cubic Y2O3 in Ia-3, Al on Y's site next to interstitial H, in its lowest form at each charge; r2SCAN (remark: the supercell may bias an open shell's anisotropy; not checked against measurements); slope of the formation energy with tensile biaxial strain in the (001) plane (charge +2, Fermi level at the valence band top, minimum over orientations) 5 meV/%; slope of the formation energy with tensile biaxial strain in the (001) plane (charge +2, Fermi level at the valence band top, maximum over orientations) 76 meV/%; slope of the formation energy with tensile strain under uniaxial stress along [110] (charge +2, Fermi level at the valence band top, minimum over orientations) -51 meV/%; slope of the formation energy with tensile strain under uniaxial stress along [110] (charge +2, Fermi level at the valence band top, maximum over orientations) 70 meV/%